Calculated properties

ordered Si0.625Ge0.375 (P-43m) was studied in hybrid DFT (HSE06), where its theoretical band-gap energy equals 1.06 eV.

Within DFT (PBE), the N_{C} defect (next to 6 Ta) in Ta2TiC3 (C2/m) (-0.75% biaxial strain in the (11-20) plane (cubic {110}), 1 in 12 substituted) is found to have a DOS within ~0.4 eV of EF of 0.322 states/eV per atom.

RuPtAl2 (Fm-3m) was studied in DFT (r2SCAN), where its a equals 6.006 Å.

Within SevenNet-l3i5 (machine-learned potential), YFe2Si2 (I4/mmm) is found to have a volume per atom of 15.0 Å^3/atom.

FeRh2Ni (P-6m2) was studied in DFT (PBEsol) (remark: doubtful), where its DOS within ~0.2 eV of EF equals 1.774 states/eV per atom and its average Fermi velocity equals 2.543 10⁵ m/s.

Within MACE-MPA-0 (machine-learned potential), CdZn5S3Se3 (P3m1) is found to have an arithmetic mean of the Voigt and Reuss shear moduli of 24.10 GPa, a VRH-averaged elastic modulus E of 63.32 GPa, a single-crystal elastic constant C11 of 89.85 GPa, a single-crystal elastic constant C12 of 42.23 GPa, a single-crystal elastic constant C13 of 33.02 GPa and a single-crystal elastic constant C33 of 115.4 GPa.

Within MACE-MPA-0 (machine-learned potential), an In2AlAs3(100) slab (I-4m2) (8.5 Å thick film) is found to have a specific surface energy of 0.48 J/m².

Within DFT (PBE), CoIr (P4/mmm) is found to have a volume per atom of 12.6 Å^3/atom.